RPBE ΔSCF on r2SCAN+rVV10 geometries run on bare Cu(111), surface Cu atom (bonded to 9 Cu, and to O of the adsorbate; 0.1 Å above the adsorbate-free surface's top heavy atom; one of 3 alike) beside adsorbed atomic O, coverage 1.14 per nm² finished: core-level Cu 2p3/2 binding energy (from the Fermi level, calibrated to one measured line) = 932.42 eV, core-level Cu 2p3/2 binding-energy shift (relative to the substrate's own line) = -0.39 eV